## a-InGaO (In:Ga = 1:1), O atom (bonded to 2 In and 1 Ga; to 2 In and 2 Ga without the defect; 3.63 Å from the defect) at interstitial H (charge +1; as a hydroxyl; nearest metals Ga at 2.5 Å, Ga at 2.7 Å, In at 2.7 Å, In at 2.7 Å and Ga at 2.8 Å)
r²SCAN results
remark: not checked against measurements; a learned potential made the glass; without the cell's charged background, about 0.2 eV higher per unit of positive charge; with the core hole its sign may differ
initial-state ΔBE(O 1s) vs. the O mean in the defect-free film: 0.07 eV
initial-state contribution to the O 1s binding energy shift, referenced to the same atom with no defect present: -0.03 eV

## copper dialuminide (CuAl$_2$) (space group I4/mcm), interstitial-interstitial C–H complex, θ phase structure, 96-site supercell
r²SCAN results
remark: not checked against measurements; only an order of magnitude, with no vibrational entropy
log10 of the equilibrium association constant K = [XY]/([X][Y]) in dilute solution at 100 °C (pair and free-solute concentrations per host atom): 3.1
log10 of the equilibrium association constant K = [XY]/([X][Y]) in dilute solution at 400 °C (pair and free-solute concentrations per host atom): 2.3